the insertion reaction SiH(CH$_3$)$_3$ + GeH$_2$ → CH$_3$Si(CH$_3$)$_2$GeH$_3$ in the gas phase was studied in CCSD(T)//ωB97X-D3(BJ) (remark: the same calculation in ωB97M-V missed its lab check on activation energies; a lower saddle may exist; its basis overbinds saddles with such heavy atoms, so the barrier is probably too low), where its activation enthalpy at 298 K (from separated reactants, singlet path) equals -36.2 kJ/mol.
Within PW6B95-D3(BJ)//ωB97X-D3(BJ), the gas-phase protolysis Al(CH3)(OH)2 + H2O → Al(OH)3 + CH4 (remark: the same calculation in ωB97M-V missed its lab check on activation energies) is found to have an activation enthalpy at 298 K (from separated reactants, singlet path) of -2.8 kJ/mol.
Within ωB97M-V//ωB97X-D3(BJ), the vapor-phase oxidative addition (OA) step Mo(CH$_2$CHCHCH$_2$)$_2$ + HI → MoH(CH$_2$CHCHCH$_2$)$_2$I (remark: this method missed its lab check on activation energies) is found to have an activation enthalpy at 298 K (from separated reactants, triplet path) of -11.7 kJ/mol.
Within CCSD(T)//ωB97X-D3(BJ), the gas-phase ligand exchange BBr3 + SiCl4 → BBr2Cl + SiBrCl3 (remark: not checked against measurements; its basis overbinds saddles with such heavy atoms, so the barrier is probably too low) is found to have an activation enthalpy at 298 K (from separated reactants, singlet path) of 137.6 kJ/mol.